Calculated properties

amorphous InGaZnO4 (cooled at 270 K/ps), O atom (bonded to 2 In and 1 Zn; 2.89 Å from the defect) at interstitial H (charge -1; as H on metal; nearest metals In at 1.8 Å, In at 2.8 Å, Zn at 3.1 Å, Ga at 3.1 Å and Zn at 3.3 Å) by r2SCAN (remark: not checked against measurements; a learned potential made the glass; usually not the lowest form at this charge; without the cell's charged background, about 0.2 eV higher per unit of positive charge; with the core hole its sign may differ) => O 1s XPS binding energy shift (initial-state approximation) referenced to the mean of all O sites in the defect-free film -0.66 eV, initial-state chemical shift of the O 1s XPS binding energy from the same atom's defect-free value -0.45 eV